Calculated properties

r2SCAN+rVV10 predicts that thortveitite-type magnesium pyroarsenate (space group C2/m) has an onset of strong absorption (10 per μm) of 5.477 eV, a reflectance at 589 nm of 7.845 %, a refractive index at 589 nm of 1.778, an extinction coefficient at 589 nm of 0.000, a refractive index at 193 nm of 1.997 and an extinction coefficient at 193 nm of 0.416. DFT-PBEsol predicts that Sn3GeO8 (space group Immm) (-1.6% biaxial strain in the (001) plane) has an onset of strong absorption (10 per μm) of 3.607 eV, a reflectance at 589 nm of 14.97 %, a refractive index at 589 nm of 2.259, an extinction coefficient at 589 nm of 0.073, a refractive index at 193 nm of 2.371 and an extinction coefficient at 193 nm of 0.646. sX-LDA gives Na₅InF₈ (space group I4̄) an onset of strong absorption (10 per μm) of 7.703 eV, a reflectance at 589 nm of 2.582 %, a refractive index at 589 nm of 1.383, an extinction coefficient at 589 nm of 0.000, a refractive index at 193 nm of 1.488 and an extinction coefficient at 193 nm of 0.000. B3LYP gives CdZnSi₂O₆ (space group P3m1) an onset of strong absorption (10 per μm) of 4.557 eV, a reflectance at 589 nm of 11.33 %, a refractive index at 589 nm of 2.014, an extinction coefficient at 589 nm of 0.041, a refractive index at 193 nm of 1.966 and an extinction coefficient at 193 nm of 0.435. GW (G0W0 from r2SCAN) gives MgZn₅S₄Te₂ (space group R3) an onset of strong absorption (10 per μm) of 4.264 eV, a reflectance at 589 nm of 17.80 %, a refractive index at 589 nm of 2.460, an extinction coefficient at 589 nm of 0.000, a refractive index at 193 nm of 2.910 and an extinction coefficient at 193 nm of 1.784. DFT-PBEsol gives CsSrBi (space group P4/nmm) (at p = 1 GPa) an onset of strong absorption (10 per μm) of 1.740 eV, a reflectance at 589 nm of 36.38 %, a refractive index at 589 nm of 3.802, an extinction coefficient at 589 nm of 0.919, a refractive index at 193 nm of 0.962 and an extinction coefficient at 193 nm of 0.977. DFT-PBEsol gives K₂SBr₃F₃ (space group Fmm2) an onset of strong absorption (10 per μm) of 1.903 eV, a reflectance at 589 nm of 35.10 %, a refractive index at 589 nm of 2.818, an extinction coefficient at 589 nm of 1.671, a refractive index at 193 nm of 1.651 and an extinction coefficient at 193 nm of 0.428. evGW@r2SCAN gives Cd2BiSbO6 (space group R-3) (on the lattice of Zn2BiSbO6) an onset of strong absorption (10 per μm) of 4.673 eV, a reflectance at 589 nm of 12.32 %, a refractive index at 589 nm of 2.082, an extinction coefficient at 589 nm of 0.000, a refractive index at 193 nm of 2.471 and an extinction coefficient at 193 nm of 0.570. DFT-PBEsol gives normal spinel magnesium aluminate (uniaxial [111] strain of +0.75%) (remark: doubtful: the k-mesh, or the interpolation on it, may be too coarse) an onset of strong absorption (10 per μm) of 5.720 eV. DFT (r2SCAN) gives BaCu2Se2 (space group Pnma) an onset of strong absorption (10 per μm) of 2.098 eV, a reflectance at 589 nm of 31.00 %, a refractive index at 589 nm of 3.441, an extinction coefficient at 589 nm of 0.473, a refractive index at 193 nm of 2.338 and an extinction coefficient at 193 nm of 1.867. r2SCAN+D3(BJ) predicts that W₂MoS₂Se₂Te₂ (space group P3m1) ((0001) biaxial strain, ε = -1.5%) has an onset of strong absorption (10 per μm) of 1.688 eV, a reflectance at 589 nm of 37.69 %, a refractive index at 589 nm of 3.915, an extinction coefficient at 589 nm of 0.986, a refractive index at 193 nm of 1.818 and an extinction coefficient at 193 nm of 2.191. DFT (r2SCAN) predicts that TiSn₄C₅ (space group P3m1) has an onset of strong absorption (10 per μm) of 2.308 eV, a reflectance at 589 nm of 33.65 %, a refractive index at 589 nm of 3.754, an extinction coefficient at 589 nm of 0.182, a refractive index at 193 nm of 2.201 and an extinction coefficient at 193 nm of 2.127. DFT (r2SCAN) predicts that Mg₂TeO₅ (space group Cmcm) (remark: doubtful: two programs disagree under PBEsol) has an onset of strong absorption (10 per μm) of 4.543 eV, a refractive index at 589 nm of 1.815 and a refractive index at 193 nm of 1.694. DFT (r2SCAN) predicts that Bi6O8Se (space group R-3) (on the lattice of Bi6O8S) has an onset of strong absorption (10 per μm) of 2.834 eV, a reflectance at 589 nm of 24.11 %, a refractive index at 589 nm of 2.930, an extinction coefficient at 589 nm of 0.000, a refractive index at 193 nm of 1.918 and an extinction coefficient at 193 nm of 1.519. mTASK predicts that Mg2WO5 (space group Cmcm) has an onset of strong absorption (10 per μm) of 4.451 eV, a reflectance at 589 nm of 10.78 %, a refractive index at 589 nm of 1.978, an extinction coefficient at 589 nm of 0.000, a refractive index at 193 nm of 1.285 and an extinction coefficient at 193 nm of 1.097. DFT-PBEsol gives Zn₂AlBiO₆ (space group R3) an onset of strong absorption (10 per μm) of 1.928 eV, a reflectance at 589 nm of 27.31 %, a refractive index at 589 nm of 2.965, an extinction coefficient at 589 nm of 0.771, a refractive index at 193 nm of 2.217 and an extinction coefficient at 193 nm of 0.703.